First-principles data

Compound  Space group  Method  Depth of the self-trapped hole's level [eV]  Hole self-trapping energy [eV]
Ti3Ca4O10  Pbca  r2SCAN+rVV10  1.58  0.56